DFT results

When SrAgTeBr (P4/nmm, #129) is calculated with HSE06, the calculated VBM–CBM gap is 1.95 eV.
We ran r2SCAN on the (11-20) surface of CaMg5As4 (P-3m1) (8.6 Å film) and found that its calculated VBM–CBM gap is 1.39 eV.